germanium–yttrium neutral-atom pair in isolation, lowest electronic state found, relative to the separate atoms by scalar-relativistic r2SCAN (remark: not checked against measurements) → interaction potential at an internuclear distance of 0.3 Å 8009.1 eV, interaction potential at an internuclear distance of 0.35 Å 5401.6 eV, interaction potential at an internuclear distance of 0.4 Å 3753.6 eV, interaction potential at an internuclear distance of 0.45 Å 2676.5 eV, interaction potential at an internuclear distance of 0.5 Å 1974.0 eV, interaction potential at an internuclear distance of 0.6 Å 1087.0 eV
an isolated pair of neutral Ar and Ge atoms, lowest electronic state found, relative to the separate atoms by scalar-relativistic ωB97M-V (remark: not checked against measurements) → interaction potential at an internuclear distance of 0.2 Å 10733.9 eV, interaction potential at an internuclear distance of 0.25 Å 6584.5 eV, interaction potential at an internuclear distance of 0.3 Å 4252.7 eV, interaction potential at an internuclear distance of 0.35 Å 2893.3 eV, interaction potential at an internuclear distance of 0.4 Å 2063.4 eV, interaction potential at an internuclear distance of 0.45 Å 1522.4 eV
an isolated pair of neutral Ca and I atoms, lowest electronic state found, relative to the separate atoms by scalar-relativistic r2SCAN (remark: not checked against measurements) → interaction potential at an internuclear distance of 2 Å 2.551 eV, interaction potential at an internuclear distance of 2.2 Å -0.924 eV, interaction potential at an internuclear distance of 2.4 Å -2.639 eV
helium–hafnium neutral-atom pair in isolation, lowest electronic state found, relative to the separate atoms by scalar-relativistic LDA (remark: not checked against measurements; lacks spin-orbit coupling, which matters here) → interaction potential at an internuclear distance of 0.6 Å 137.1 eV, interaction potential at an internuclear distance of 0.7 Å 81.48 eV, interaction potential at an internuclear distance of 0.8 Å 50.58 eV, interaction potential at an internuclear distance of 0.9 Å 32.13 eV, interaction potential at an internuclear distance of 1 Å 20.49 eV, interaction potential at an internuclear distance of 1.1 Å 12.96 eV
nickel–cesium neutral-atom pair in isolation, lowest electronic state found, relative to the separate atoms by scalar-relativistic LDA (remark: not checked against measurements) → interaction potential at an internuclear distance of 1.3 Å 34.19 eV, interaction potential at an internuclear distance of 1.4 Å 20.40 eV, interaction potential at an internuclear distance of 1.5 Å 11.57 eV, interaction potential at an internuclear distance of 1.6 Å 5.927 eV, interaction potential at an internuclear distance of 1.8 Å 0.223 eV, interaction potential at an internuclear distance of 2 Å -1.727 eV
beryllium–titanium neutral-atom pair in isolation, lowest electronic state found, relative to the separate atoms by scalar-relativistic LDA (remark: not checked against measurements) → interaction potential at an internuclear distance of 0.7 Å 86.31 eV, interaction potential at an internuclear distance of 0.8 Å 51.03 eV, interaction potential at an internuclear distance of 0.9 Å 29.69 eV, interaction potential at an internuclear distance of 1 Å 17.25 eV, interaction potential at an internuclear distance of 1.1 Å 10.17 eV, interaction potential at an internuclear distance of 1.2 Å 6.226 eV
germanium–technetium neutral-atom pair in isolation, lowest electronic state found, relative to the separate atoms by scalar-relativistic MP2 (remark: not checked against measurements; less sure, as one determinant describes the pair poorly) → interaction potential at an internuclear distance of 1.2 Å 60.60 eV
lanthanum–osmium neutral-atom pair in isolation, lowest electronic state found, relative to the separate atoms by scalar-relativistic MP2 (remark: not checked against measurements) → interaction potential at an internuclear distance of 0.4 Å 8955.9 eV, interaction potential at an internuclear distance of 0.9 Å 514.2 eV, interaction potential at an internuclear distance of 1 Å 314.5 eV
vanadium–hafnium neutral-atom pair in isolation, lowest electronic state found, relative to the separate atoms by scalar-relativistic CCSD(T) (remark: not checked against measurements) → interaction potential at an internuclear distance of 0.35 Å 6143.8 eV, interaction potential at an internuclear distance of 0.4 Å 4174.7 eV, interaction potential at an internuclear distance of 0.45 Å 2895.7 eV, interaction potential at an internuclear distance of 0.5 Å 2061.3 eV, interaction potential at an internuclear distance of 0.6 Å 1114.1 eV, interaction potential at an internuclear distance of 0.7 Å 627.8 eV
strontium–palladium neutral-atom pair in isolation, lowest electronic state found, relative to the separate atoms by scalar-relativistic CCSD(T) (remark: not checked against measurements; less sure, as one determinant describes the pair poorly) → interaction potential at an internuclear distance of 0.7 Å 868.0 eV
rhodium–silver neutral-atom pair in isolation, lowest electronic state found, relative to the separate atoms by scalar-relativistic MP2 (remark: not checked against measurements; less sure, as one determinant describes the pair poorly) → interaction potential at an internuclear distance of 0.45 Å 4101.8 eV
silver–antimony neutral-atom pair in isolation, lowest electronic state found, relative to the separate atoms by scalar-relativistic PBE0 (remark: not checked against measurements) → interaction potential at an internuclear distance of 0.35 Å 9030.0 eV, interaction potential at an internuclear distance of 0.4 Å 6250.4 eV, interaction potential at an internuclear distance of 0.45 Å 4530.9 eV, interaction potential at an internuclear distance of 0.5 Å 3376.3 eV, interaction potential at an internuclear distance of 0.6 Å 1921.2 eV, interaction potential at an internuclear distance of 0.7 Å 1106.9 eV
fluorine–niobium neutral-atom pair in isolation, lowest electronic state found, relative to the separate atoms by scalar-relativistic LDA (remark: not checked against measurements) → interaction potential at an internuclear distance of 1.1 Å 23.19 eV, interaction potential at an internuclear distance of 1.2 Å 10.94 eV, interaction potential at an internuclear distance of 1.3 Å 3.197 eV, interaction potential at an internuclear distance of 1.4 Å -1.570 eV, interaction potential at an internuclear distance of 1.5 Å -4.343 eV, interaction potential at an internuclear distance of 1.6 Å -5.800 eV
vanadium–tellurium neutral-atom pair in isolation, lowest electronic state found, relative to the separate atoms by scalar-relativistic Hartree-Fock (remark: not checked against measurements) → interaction potential at an internuclear distance of 0.3 Å 7727.9 eV, interaction potential at an internuclear distance of 0.35 Å 5219.5 eV, interaction potential at an internuclear distance of 0.4 Å 3667.5 eV, interaction potential at an internuclear distance of 0.45 Å 2666.4 eV, interaction potential at an internuclear distance of 0.5 Å 1972.1 eV, interaction potential at an internuclear distance of 0.6 Å 1082.9 eV
molybdenum–osmium neutral-atom pair in isolation, lowest electronic state found, relative to the separate atoms by scalar-relativistic LDA (remark: not checked against measurements) → interaction potential at an internuclear distance of 0.8 Å 640.1 eV, interaction potential at an internuclear distance of 0.9 Å 375.4 eV, interaction potential at an internuclear distance of 1 Å 221.7 eV
tantalum–thallium neutral-atom pair in isolation, lowest electronic state found, relative to the separate atoms by scalar-relativistic ωB97M-V (remark: not checked against measurements; lacks spin-orbit coupling, which matters here) → interaction potential at an internuclear distance of 1.2 Å 138.3 eV, interaction potential at an internuclear distance of 1.3 Å 91.39 eV, interaction potential at an internuclear distance of 1.4 Å 61.05 eV, interaction potential at an internuclear distance of 1.5 Å 41.03 eV, interaction potential at an internuclear distance of 1.6 Å 27.66 eV, interaction potential at an internuclear distance of 1.8 Å 12.27 eV
an isolated pair of neutral S and Co atoms, lowest electronic state found, relative to the separate atoms by scalar-relativistic PBE0 (remark: not checked against measurements) → interaction potential at an internuclear distance of 0.2 Å 8239.2 eV, interaction potential at an internuclear distance of 0.25 Å 5183.3 eV, interaction potential at an internuclear distance of 0.3 Å 3387.0 eV, interaction potential at an internuclear distance of 0.35 Å 2290.8 eV, interaction potential at an internuclear distance of 0.4 Å 1589.7 eV, interaction potential at an internuclear distance of 0.45 Å 1134.5 eV
molybdenum–rhenium neutral-atom pair in isolation, lowest electronic state found, relative to the separate atoms by scalar-relativistic CCSD(T) (remark: not checked against measurements; lacks spin-orbit coupling, which matters here) → interaction potential at an internuclear distance of 1.1 Å 130.9 eV, interaction potential at an internuclear distance of 1.2 Å 76.90 eV, interaction potential at an internuclear distance of 1.3 Å 43.84 eV, interaction potential at an internuclear distance of 1.4 Å 23.56 eV, interaction potential at an internuclear distance of 1.5 Å 11.31 eV, interaction potential at an internuclear distance of 1.6 Å 4.078 eV
an isolated pair of neutral Mn and Hg atoms, lowest electronic state found, relative to the separate atoms by scalar-relativistic PBE0 (remark: not checked against measurements) → interaction potential at an internuclear distance of 0.7 Å 762.4 eV, interaction potential at an internuclear distance of 0.8 Å 444.3 eV, interaction potential at an internuclear distance of 0.9 Å 271.3 eV, interaction potential at an internuclear distance of 1 Å 171.8 eV, interaction potential at an internuclear distance of 1.1 Å 112.4 eV, interaction potential at an internuclear distance of 1.2 Å 75.87 eV
rhodium–thallium neutral-atom pair in isolation, lowest electronic state found, relative to the separate atoms by scalar-relativistic PBE0 (remark: not checked against measurements) → interaction potential at an internuclear distance of 0.4 Å 8149.3 eV, interaction potential at an internuclear distance of 0.45 Å 5682.8 eV, interaction potential at an internuclear distance of 0.5 Å 4082.6 eV, interaction potential at an internuclear distance of 0.6 Å 2260.3 eV, interaction potential at an internuclear distance of 0.7 Å 1304.6 eV, interaction potential at an internuclear distance of 0.8 Å 768.0 eV
zirconium–lanthanum neutral-atom pair in isolation, lowest electronic state found, relative to the separate atoms by scalar-relativistic r2SCAN (remark: not checked against measurements) → interaction potential at an internuclear distance of 0.35 Å 8559.1 eV, interaction potential at an internuclear distance of 0.4 Å 5876.4 eV, interaction potential at an internuclear distance of 0.45 Å 4218.9 eV, interaction potential at an internuclear distance of 0.5 Å 3126.1 eV, interaction potential at an internuclear distance of 0.6 Å 1785.2 eV, interaction potential at an internuclear distance of 0.7 Å 1034.3 eV
scandium–indium neutral-atom pair in isolation, lowest electronic state found, relative to the separate atoms by scalar-relativistic r2SCAN (remark: not checked against measurements) → interaction potential at an internuclear distance of 1.3 Å 46.89 eV, interaction potential at an internuclear distance of 1.4 Å 31.94 eV, interaction potential at an internuclear distance of 1.5 Å 21.81 eV, interaction potential at an internuclear distance of 1.6 Å 14.87 eV, interaction potential at an internuclear distance of 1.8 Å 6.590 eV, interaction potential at an internuclear distance of 2 Å 2.526 eV
an isolated pair of neutral B and Ti atoms, lowest electronic state found, relative to the separate atoms by scalar-relativistic ωB97M-V (remark: not checked against measurements) → interaction potential at an internuclear distance of 0.35 Å 725.0 eV, interaction potential at an internuclear distance of 0.4 Å 520.0 eV, interaction potential at an internuclear distance of 0.45 Å 385.9 eV, interaction potential at an internuclear distance of 0.5 Å 293.4 eV, interaction potential at an internuclear distance of 0.6 Å 173.0 eV, interaction potential at an internuclear distance of 0.7 Å 99.72 eV
an isolated pair of neutral Fe and Se atoms, lowest electronic state found, relative to the separate atoms by scalar-relativistic Hartree-Fock (remark: not checked against measurements) → interaction potential at an internuclear distance of 1.2 Å 44.60 eV, interaction potential at an internuclear distance of 1.3 Å 29.09 eV, interaction potential at an internuclear distance of 1.4 Å 18.60 eV, interaction potential at an internuclear distance of 1.5 Å 11.71 eV, interaction potential at an internuclear distance of 1.6 Å 7.138 eV, interaction potential at an internuclear distance of 1.8 Å 2.135 eV
an isolated pair of neutral As and Rh atoms, lowest electronic state found, relative to the separate atoms by scalar-relativistic PBE0 (remark: not checked against measurements) → interaction potential at an internuclear distance of 0.7 Å 683.8 eV, interaction potential at an internuclear distance of 0.8 Å 419.7 eV, interaction potential at an internuclear distance of 0.9 Å 263.5 eV, interaction potential at an internuclear distance of 1 Å 165.5 eV, interaction potential at an internuclear distance of 1.1 Å 102.3 eV, interaction potential at an internuclear distance of 1.2 Å 62.23 eV
an isolated pair of neutral Al and Sc atoms, lowest electronic state found, relative to the separate atoms by scalar-relativistic LDA (remark: not checked against measurements) → interaction potential at an internuclear distance of 1.6 Å 5.038 eV, interaction potential at an internuclear distance of 1.8 Å 1.786 eV, interaction potential at an internuclear distance of 2 Å -0.094 eV, interaction potential at an internuclear distance of 2.2 Å -1.274 eV, interaction potential at an internuclear distance of 2.4 Å -1.776 eV
scandium–tantalum neutral-atom pair in isolation, lowest electronic state found, relative to the separate atoms by scalar-relativistic CCSD(T) (remark: not checked against measurements; lacks spin-orbit coupling, which matters here; less sure, as one determinant describes the pair poorly) → interaction potential at an internuclear distance of 2 Å -0.538 eV
an isolated pair of neutral Rh and Ba atoms, lowest electronic state found, relative to the separate atoms by scalar-relativistic r2SCAN (remark: not checked against measurements) → interaction potential at an internuclear distance of 0.35 Å 9191.3 eV, interaction potential at an internuclear distance of 0.4 Å 6371.4 eV, interaction potential at an internuclear distance of 0.45 Å 4602.9 eV, interaction potential at an internuclear distance of 0.5 Å 3405.2 eV, interaction potential at an internuclear distance of 0.6 Å 1917.1 eV, interaction potential at an internuclear distance of 0.7 Å 1107.7 eV
an isolated pair of neutral Mg and Ni atoms, lowest electronic state found, relative to the separate atoms by scalar-relativistic MP2 (remark: not checked against measurements; far from CCSD(T), as second order isn't enough) → interaction potential at an internuclear distance of 1.3 Å 10.89 eV, interaction potential at an internuclear distance of 1.4 Å 6.272 eV, interaction potential at an internuclear distance of 1.5 Å 3.242 eV, interaction potential at an internuclear distance of 1.6 Å 1.197 eV, interaction potential at an internuclear distance of 1.8 Å -1.109 eV, interaction potential at an internuclear distance of 2 Å -2.030 eV
rubidium–tungsten neutral-atom pair in isolation, lowest electronic state found, relative to the separate atoms by scalar-relativistic PBE0 (remark: not checked against measurements) → interaction potential at an internuclear distance of 0.35 Å 9290.9 eV, interaction potential at an internuclear distance of 0.4 Å 6369.8 eV, interaction potential at an internuclear distance of 0.45 Å 4495.1 eV, interaction potential at an internuclear distance of 0.5 Å 3207.7 eV, interaction potential at an internuclear distance of 0.6 Å 1680.2 eV, interaction potential at an internuclear distance of 0.7 Å 951.7 eV
chromium–tellurium neutral-atom pair in isolation, lowest electronic state found, relative to the separate atoms by scalar-relativistic r2SCAN (remark: not checked against measurements) → interaction potential at an internuclear distance of 1.3 Å 47.89 eV, interaction potential at an internuclear distance of 1.4 Å 31.32 eV, interaction potential at an internuclear distance of 1.5 Å 20.52 eV, interaction potential at an internuclear distance of 1.6 Å 12.81 eV, interaction potential at an internuclear distance of 1.8 Å 3.811 eV, interaction potential at an internuclear distance of 2 Å -0.228 eV
an isolated pair of neutral Tl atoms, lowest electronic state found, relative to the separate atoms by scalar-relativistic LDA (remark: not checked against measurements) → interaction potential at an internuclear distance of 0.45 Å 8430.5 eV, interaction potential at an internuclear distance of 0.5 Å 5893.2 eV, interaction potential at an internuclear distance of 0.6 Å 3136.9 eV, interaction potential at an internuclear distance of 0.7 Å 1792.2 eV, interaction potential at an internuclear distance of 0.8 Å 1063.3 eV, interaction potential at an internuclear distance of 0.9 Å 652.1 eV